Computed values

HSE06 gives substitutional Sn on the C site in B4C in No. 8 (at the 2a Wyckoff position with 6 B nearest neighbours, average distance 1.74 Å) (remark: a charge may not be stable; the host's gap may be too narrow) a transition level ε(+/0) measured from the VBM of 0.11 eV, a transition level ε(+/0) measured down from the CBM of 3.68 eV, a transition level ε(0/2-) measured from the VBM of 3.54 eV and a transition level ε(0/2-) measured down from the CBM of 0.26 eV.

transition-state theory on r2SCAN+rVV10 predicts that the reaction O-H* + Ru(EtCp)2 → O-Ru(EtCp)* + EtCpH (Ru(EtCp)2 = bis(ethylcyclopentadienyl)ruthenium) at a full inhibitor layer of acetylacetone (enol) (bound by Hacac + OH* → C5H7O2* + H2O; 3.3 per nm²) on a-HfO2 with a surface OH coverage of 6.7 per nm² (1.19 nm² supercell, gas pressure 10 Pa) (remark: not checked against measurements; a higher saddle may lie on the way; a surface atom is drawn up, over an unknown barrier; an unconfirmed saddle; crowded by its periodic images; one patch of a glass that a learned potential made; with estimated vibrations) has a log10 of the site-normalized net reaction rate in s⁻¹ at 150 °C, with competing channels neglected of -46.2, a log10 of the site-normalized net reaction rate in s⁻¹ at 250 °C, with competing channels neglected of -37.7 and a log10 of the site-normalized net reaction rate in s⁻¹ at 350 °C, with competing channels neglected of -31.9.

scalar-relativistic r2SCAN gives an isolated system of one neutral vanadium atom and one neutral cesium atom (lowest unrestricted SCF solution located) an expectation value of the total spin-squared operator S² at r = 0.3 Å of 0.00, an expectation value of the total spin-squared operator S² at r = 0.35 Å of 2.01, an expectation value of the total spin-squared operator S² at r = 0.4 Å of 6.01, an expectation value of the total spin-squared operator S² at r = 0.45 Å of 2.04, an expectation value of the total spin-squared operator S² at r = 0.5 Å of 2.01 and an expectation value of the total spin-squared operator S² at r = 0.6 Å of 2.01.

PBEsol + Landauer transport gives Si substituting for Cu at the (211) twin boundary in θ-CuAl2 (segregant areal density 1.36 nm^-2) (remark: the same calculation in r2SCAN missed its lab check on pure metals' clean boundaries; may include another fault beside the boundary; may not be converged) a change in specific resistance relative to the clean grain boundary of 0.048 fΩ m², an AR of 0.915 fΩ m², an average electron reflection coefficient of 47.4 % and a Landauer conductance per unit area of 0.5185 ×10¹⁵ S/m².

LAK on r2SCAN geometries gives a Ga atom (bonded to 4 O; 3.45 Å from the defect) at interstitial H (charge -1; as H on metal; nearest metals Ga at 1.5 Å, Ga at 2.9 Å, Ga at 2.9 Å, Ga at 3.0 Å and Ga at 3.0 Å) in amorphous form of Ga2O3 (remark: such values missed their lab check; a learned potential made the glass; usually not the lowest form at this charge; includes a lasting rearrangement of the glass) a C_Q (e²qQ/h) of ⁷¹Ga of -20.6 MHz.

scalar-relativistic r2SCAN predicts that an isolated pair of neutral Y atoms (lowest electronic state found, the interaction energy over the bare nuclei's repulsion) (remark: not checked against measurements) has a screening function χ at an internuclear separation of 1.3 Å of 0.00356, a screening function χ at an internuclear separation of 1.4 Å of 0.00255, a screening function χ at an internuclear separation of 1.5 Å of 0.00181, a screening function χ at an internuclear separation of 1.6 Å of 0.00127, a screening function χ at an internuclear separation of 1.8 Å of 0.000581 and a screening function χ at an internuclear separation of 2 Å of 0.000205.

HSE06 on r2SCAN+rVV10 geometries predicts that vacancy-compensated Sr-doped Pca2₁ ZrO2, Sr on 3.12% of cation sites and vacancies on 1.56% of O sites ((001) thin film under -2% biaxial strain, one quasirandom Zr31SrO63 supercell) (remark: not checked against measurements) has a computed band gap (counting any defect levels) of 5.17 eV.

PBE0-D3(BJ)//ωB97X-D3(BJ) predicts that the gas-phase dissociative electron attachment e⁻ + GeH2(OMe2) → GeH2⁻ + Me2O (remark: not checked against measurements) has a thermochemical threshold at 0 K of -0.47 eV.

ωB97M-V/SMD//B3LYP-D4 gives the first intermediate in the aqueous cleavage of the Hf-O bond of HfF3-OSi(OH)3 (a cluster model of a silicate of Hf) by HF2⁻ (3 further explicit waters, etchant at 1 mol/L, a path on which the metal first binds the new group; at this point: with the bond whole and a new group other than water on the metal) a WBI of the Hf–O bond to the leaving group of 0.68, a central Hf atomic charge (IAO) of 1.84 e and a leaving-oxygen IAO charge of -0.98 e.

LAK on r2SCAN geometries predicts that an O atom (bonded to 2 In, 1 Ga and 1 Zn; 2.91 Å from the defect) at an O vacancy (charge 0; the missing O was bonded to 2 In and 2 Zn; nearest metals Zn at 1.6 Å, Zn at 1.7 Å, In at 1.9 Å, In at 2.6 Å and Ga at 3.4 Å) in non-crystalline In–Ga–Zn oxide with [In]:[Ga]:[Zn] = 2:1:2 (remark: such values missed their lab check; a learned potential made the glass; the sign means little, as η is near 1) has a NQCC C_Q for ¹⁷O of -2.56 MHz.

HISS gives V_O near the Si4O5N2/Si(001) interface (1.9 Å into the amorphous Si4O5N2 from interface 1, total charge +1, reaction: Si-H-Si → Si-Si + H on a nearby anion) (remark: one path at one site in one model; not checked against measurements) a forward reaction barrier of 2.10 eV, an ETS − EFS of 2.62 eV and an energy difference between final and initial states, E_f − Ei of -0.52 eV.

r2SCAN+rVV10 gives polar orthorhombic (Pca21) HfO2 with Sn on 6.25% of the cation sites and uncompensated vacancies on 1.56% of the O sites (stress-free, one quasi-random Hf30Sn2O63 cell, single domain, axis 1 the long one and 3 along the polarization as counted from fluorite) a clamped-ion piezoelectric coefficient e33 of 0.63 C/m², a piezoelectric tensor component e33, internal-displacement contribution of -2.01 C/m² and a clamped-ion elastic stiffness C33 of 442 GPa.